Computed values

PBEsol predicts that Zr₄N₃ in P6₃/mmc has a bulk elastic modulus of 203 GPa. r2SCAN predicts that GaZnScCaAs₂O₂ in R3m has a bulk elastic modulus of 65 GPa.